Fe2 Mg1 O6 Pd1 (R3, no. 146) by r2SCAN+U → nearest neighbours (Fe–O) 1.95 Å, nearest neighbours (Pd–O) 2.01 Å, nearest neighbours (Mg–O) 2.02 Å